Calculated properties

LDA gives SnSe5 in C2/m a calculated energy band gap of 0.3 eV.

When bulk MoIr (Pmma) is measured, the band gap is 0 eV (a metal, no gap). LDA predicts that MoIr(110) in P4/mmm, tetragonal (5.8 Å film) has a calculated energy band gap of 0.0 eV.

PBEsol gives RbNbCl6(11-20) in R-3, rhombohedral (9.4 Å film) a calculated energy band gap of 2.3 eV.

r2SCAN predicts that Ga2AlIn3N6 in P1, triclinic has a calculated energy band gap of 1.0 eV.